Computed values

With r²SCAN, we obtain for Cd1 Ni3 Zn2 [R3m, No. 160] a net magnetic moment of 0.00 μB/atom.